Calculations on cleavage fracture along a (101̄0) sheet of Ni_i defects in AlN [P6₃mc] (wurtzite-type, 1 Ni per 4 planar primitive cells (1.62 at./nm²), electrically neutral cell, fracture through the 1.79 Å gap between atomic planes, Al and N in the outermost layer of each face) with PBEsol on rescaled r²SCAN geometries (remark: not checked against measurements; may be of another magnetic state) yield a change in the rigid work of separation per Ni atom (from the pure crystal's) of -1.36 eV, a peak traction (in rigid separation, estimated at r2SCAN's peak opening) of 37.1 GPa and a relative change in the peak traction (from the pure crystal's, estimated at r2SCAN's peak opening) of -11.8 %.
Calculations on cleavage along a (111) plane doped with Ni at Ir sites in Ir [Fm3̄m] (Ni areal density 3.91 nm⁻², i.e. 1 per 4 in-plane primitive cells, uncharged cell, interlayer spacing 2.22 Å at the cut) with DFT-r2SCAN (remark: not checked against measurements; r2SCAN probably overstates the clean faces' magnetism) yield a change in the rigid work of separation per Ni atom (from the pure crystal's) of 0.05 eV, a peak traction (in rigid separation) of 41.5 GPa and a relative change in the peak traction (from the pure crystal's) of -2.3 %.